Calculated properties

[HSE06 (relaxed in HSE06) + transition-state theory with r2SCAN prefactors] H interstitial in amorphous Ga-Zn-O (Ga:Zn = 5:1), mean over sites (remark: a learned potential made the glass; not checked against measurements): log10 of the lowest-barrier hop's rate per second (charge +1, the proton moves to another O, at 100 °C) = 4.7, log10 of the lowest-barrier hop's rate per second (charge +1, the proton moves to another O, at 250 °C) = 7.0, log10 of the lowest-barrier hop's rate per second (charge +1, the proton moves to another O, at 400 °C) = 8.4
[r2SCAN + transition-state theory] H interstitial in 3:1:2 (In:Ga:Zn) amorphous In-Ga-Zn oxide, mean over sites (remark: a learned potential made the glass; not checked against measurements): log10 of the lowest-barrier hop's rate per second (charge +1, the proton moves to another O, at 100 °C) = 4.5, log10 of the lowest-barrier hop's rate per second (charge +1, the proton moves to another O, at 250 °C) = 6.9, log10 of the lowest-barrier hop's rate per second (charge +1, the proton moves to another O, at 400 °C) = 8.3
[DD-PBE0 + transition-state theory with r2SCAN prefactors] hydrogen–vacancy complex (one H in V_O) in amorphous InGaZnO₄ quenched at a rate of 270 K ps⁻¹, mean over sites (remark: a learned potential made the glass; not checked against measurements; in r2SCAN it would probably ionise first at some sites): log10 of the lowest-barrier hop's rate per second (charge +1, H moves among the metals, at 100 °C) = -6.3, log10 of the lowest-barrier hop's rate per second (charge +1, H moves among the metals, at 250 °C) = -0.6, log10 of the lowest-barrier hop's rate per second (charge +1, H moves among the metals, at 400 °C) = 2.5
[HSE06 + transition-state theory with r2SCAN prefactors] H_i in a-In₂O₃, mean over sites (remark: a learned potential made the glass; not checked against measurements; in r2SCAN it would probably ionise first at most sites; a larger cell would probably lower r2SCAN's barrier at some sites): log10 of the lowest-barrier hop's rate per second (charge -1, H moves among the metals, at 100 °C) = 2.7, log10 of the lowest-barrier hop's rate per second (charge -1, H moves among the metals, at 250 °C) = 5.7, log10 of the lowest-barrier hop's rate per second (charge -1, H moves among the metals, at 400 °C) = 7.3